Computed values

Within PET-OMAD-S (machine-learned potential), AlYIn2N4 [P3m1] (+2.25% biaxial strain in the (0001) plane) is found to have an energy relative to the unstrained structure of 9.458 meV/atom and a mean in-plane normal stress in the tension-positive convention of 4.490 GPa.